O8Pt3Rb2 [C2/m]
functional: r2SCAN+rVV10
E_f: -0.92 eV/atom

MnO4PbSr [P4/mbm]
functional: r2SCAN+rVV10
largest atom-resolved magnetic moment: 2.44 μ_B
net magnetization: 0.00 T
absolute spin polarisation at the Fermi level: 0.0 %
lowest energy among non-FM spin configurations, referenced to FM: -44 meV per magnetic atom

monoclinic Br6K2Sn
functional: DFT (PBE)
net spin moment: 0.00 μB/atom

Mn5O8 [R-3m], double counting: following, kelvin: 600
functional: PBEsol+DMFT at 600 K
smaller of the magnetic-ion shares of the valence and conduction band edge states in DMFT, taken as 0 when no gap exists or a wide band sets it: 50 %